SiH3N(CH3)2 adsorbed on Si/Ti-terminated Ti5Si3(0001) was studied in r2SCAN+rVV10//rev-vdW-DF2 (remark: the same calculation in rev-vdW-DF2 missed its lab check on binding energies; run without spin, with rev-vdW-DF2's change with spin added; the program warned about an electronic state), where its adsorption Gibbs free energy ΔG_ads(T, p) at T = 200 °C and p = 10 Pa, harmonic approximation equals -1.77 eV, its adsorption Gibbs free energy ΔG_ads(T, p) at T = 300 °C and p = 10 Pa, harmonic approximation equals -1.46 eV and its adsorption Gibbs free energy ΔG_ads(T, p) at T = 400 °C and p = 10 Pa, harmonic approximation equals -1.16 eV.
the formation of [Au(C3H4N2)2(H2O)2]³⁺ from [Au(C3H4N2)(H2O)3]³⁺ and C3H4N2 in water with loss of H2O (ligand, in any protonation state: pyrazole) was studied in PBE0-D3(BJ)/SMD//B3LYP-D4 with no outer waters (remark: the same calculation in ωB97M-V/SMD missed its lab check; the method's mean absolute error on like measurements is 10.0 log units), where its log K for binding at 25 °C equals 15.5.
Within PBE0-D3(BJ) on r2SCAN+rVV10 geometries, the reaction Hf-O + HBr → Hf-Br + H-O of one molecule with one Hf-O bond in HfSiO4 (amorphous) (one typical bond, r = 2.17 Å, θ(Hf–O–Hf) = 104°/121° to it, nearest neighbors of attacked Hf: 6 O, of leaving O: 3 Hf) (remark: the same calculation in r2SCAN+rVV10 missed its lab check on reaction energies; a learned potential made the glass; other bonds change too; the search is unsure in glasses with a metal; the molecule falls apart with no barrier) is found to have an energy of the product minus that of the free molecule plus the empty glass of 0.55 eV.
An O atom (bonded to 1 In, 2 Ga and 1 Zn at 1.88 to 2.27 Å) in amorphous multicomponent oxide with In, Ga and Zn cations in a mole ratio of 4:1:1 (pristine structure from quench run 7) was studied in DFT (r2SCAN) (remark: such values missed their lab check; a learned potential made the glass), where its C_Q(¹⁷O) equals -3.11 MHz and its EFG asymmetry parameter η equals 0.20.
A gain peak (mostly the antisymmetric deformation of CH3 bonded to Si) in the infrared difference spectrum (after less before, reacting groups only, field normal to the surface, 20 cm-1 line width) of the step N-H* + SiMe3(NMe2) → N-SiMe3* + HNMe2 on NH2/NH-terminated β-Si3N4(10-10) (4.5 NH2 nm⁻², 4.5 NH nm⁻²) (1.3 nm² surface cell) was studied in r2SCAN+rVV10 (remark: not checked against measurements; the product may have lower forms), where its IR intensity increase ΔI per cell, as one line of the same peak height equals 4.2 km/mol.
gaseous AlH(tBu) (name: (tert-butyl)hydridoaluminium) was studied in G0W0@ωB97X-D3(BJ)//ωB97X-D3(BJ) (remark: not checked against measurements), where its binding energy of occupied level 13, counted from the highest, with levels of like energy grouped equals 25.1 eV.
a parallel bilayer of CdI2-type ZnBr2 on HfSe2 in AbC CaB stacking (stacking written from the bottom layer up, anion sites capitalized, lattice mismatch fully accommodated by strain) was studied in HSE06-D3(BJ) on r2SCAN+rVV10 geometries (remark: not checked against measurements), where its out-of-plane potential difference (top minus bottom, in vacuum) equals 71.3 mV.
The Pd_Zr defect in ZrSi2 [Cmcm, #63] was studied in optB86b-vdW on r2SCAN geometries (remark: not checked against measurements), where its solution energy of Pd relative to bulk Pd and bulk Zr equals 2.59 eV.
the gas-phase dissociative electron attachment e⁻ + TiCl3(Me-amd) → TiCl2(Me-amd)⁻ + Cl (Me-amd: N,N'-dimethylacetamidinato) was studied in PBE0-D3(BJ)//ωB97X-D3(BJ) (remark: not checked against measurements), where its Eth (thermochemical, 0 K) equals 2.62 eV.
an unsupported (100) nanosheet comprising 8 cationic layers of t-ZrO2 (P42/nmc) (indexed with a = 3.6 Å, b = 3.6 Å, c = 5.2 Å, coverage of 1 NH3 per 37 Å² on each surface) was studied in one-shot HSE06 on r2SCAN+rVV10 orbitals and geometries (remark: this method missed its lab check; it may have no barrier to the lower form; sensitive to the arrangement of H; only metastable; the k-mesh can miss a band edge), where its mean bulk-based ionization potential (IP) of the top and bottom surfaces equals 7.04 eV.
The etch step ClF3(g) → ClF (near the surface, with no covalent bond to it) + F (on 1 As) + F (on 1 In) (ClF3 breaking its Cl-F bond) on bare In0.5Ga0.5As(110) (1.46 nm² cell) was studied in HSE06-D3(BJ)//r2SCAN+rVV10 (remark: not checked against measurements; the alloy is an ordered stand-in), where its binding energy of the reactant to the surface (negative if bound) equals -0.16 eV.
Within DFT-PBEsol, randomly placed S atoms on Mo sites in Mo [Im-3m] (6.0 per 100 lattice sites) is found to have a smallest nearest-neighbour separation between sulfur atoms of 3.10 Å, a minimum interatomic distance r_min for S-Mo pairs of 2.37 Å and a smallest nearest-neighbour separation between molybdenum atoms of 2.60 Å.